Calculations on InO7Pt2Y (space group Imma) with HISS yield a theoretical smallest direct gap of 4.662 eV.
Calculations on C4H6N4O3Te2 (space group P-1) with rVV10 yield a formation energy of -0.11 eV/atom.